Calculated properties

When a film of TbMg(111) on IrGe4(0001) is calculated with r2SCAN+rVV10, the work per unit area to separate the interface into two free surfaces is 3.52 J/m², the minimum interfacial distance is 2.63 angstrom and the contact potential difference V_CPD is -1.80 eV.
When a film of cadmium tin phosphide (110) on copper aluminum ditelluride (110) is calculated with r2SCAN+rVV10, the reversible work per unit area to separate the interface into two free surfaces is 1.39 J/m², the minimum distance across the interface is 2.22 angstrom and the dipole-induced energy shift at the interface is 0.07 eV.
We ran r2SCAN+rVV10 with HSE06 band edges on MgAs4(100)/SiGe(110) and found that its valence band offset (MgAs4 relative to SiGe) is -0.61 eV and its conduction band offset (MgAs4 relative to SiGe) is -0.21 eV.
We ran r2SCAN+rVV10 on a film of gadolinium niobate (110) on TiNb3O6(11-20) and found that its work per unit area to separate the interface into two free surfaces is 0.94 J/m², its minimum interfacial distance is 2.13 angstrom and its dipole-induced potential shift at the interface is -0.59 eV.
When a film of indium tantalate (010) on scandium oxide (100) is calculated with r2SCAN+rVV10, the work per unit area to separate the interface into two free surfaces is 1.53 J/m², the minimum interfacial distance is 2.11 angstrom and the dipole-induced potential shift at the interface is -0.05 eV.
We ran r2SCAN+rVV10 with dielectric-dependent hybrid r2SCAN band edges on zinc tin phosphide (110)/gallium phosphide (110) (remark: not checked against measurements) and found that its valence band offset (ZnSnP2 relative to GaP) is 0.20 eV and its conduction band offset (ZnSnP2 relative to GaP) is -0.32 eV.
We ran r2SCAN with HSE06's opening on the amorphous-SiO2/mostly crystalline HfO2 interface with an oxide layer of Ga and Y in a 50:50 ratio (remark: a learned potential made the glass) and found that its computed slab band gap is 5.002 eV.
We ran r2SCAN+rVV10 with HSE06 band edges on I-42m V3S(101) on P2/c InNbO4(010) (remark: this method failed a lab check: a barrier's change between two metals on one substrate) and found that its Schottky barrier height for electrons is 0.62 eV and its Schottky barrier height for holes is 4.25 eV.